Computed values

substitutional Br at the Nb site 4.1 Å below the Si-terminated NbSi₂(101̄2) surface, Br moves off-site on relaxation; RPBE on rescaled rev-vdW-DF2 geometries (remark: the same calculation in rev-vdW-DF2 missed its lab check on pure metals; a host atom moved far off its site); substitution energy (Br taken from gaseous HBr minus ½ H2, Nb returned to solid Nb): 6.27 eV
GaSb, Al-for-Ga substitution (Al_Ga), neutral, defect concentration 1 × 10²⁰ cm⁻³; HSE06 (partly with r2SCAN force constants) + T-matrix and Boltzmann transport (remark: the same calculation in r2SCAN missed its lab check); reduction of the lattice thermal conductivity at 300 K: 10 %; added thermal resistivity at 300 K: 2.8 m K/kW
anatase TiO2 [I41/amd], N on O's site next to interstitial H, charge +1, spin 1/2, about Cs symmetry, nucleus: O with 3 Ti at 1.92 to 2.05 Å, 2.55 Å from the atom with the most spin, mean of 2 alike; PBEsol on HSE06 geometries (remark: this charge is never the stable one); isotropic ¹⁷O hyperfine coupling a: -11.2 MHz; axial ¹⁷O hyperfine coupling b (A∥ = a + 2b): -10.6 MHz; quadrupole coupling eQVzz/h of ¹⁷O: 1.54 MHz; net spin on the atom (in its Voronoi cell): 0.067 electrons
gaseous 4-ClC6H4NH2⁺, doublet, cation of: 4-chloroaniline; ωB97X-D3(BJ); Hirshfeld charge on the NH2 group: 0.33 e; least positive Hirshfeld charge on one C atom that bears no H: 0.07 e; most positive Hirshfeld charge on one C atom that bears no H: 0.12 e; Hirshfeld charge on each CH group: 0.09 e; Hirshfeld charge on the Cl atom: 0.12 e; Hirshfeld spin population on the NH2 group: 0.26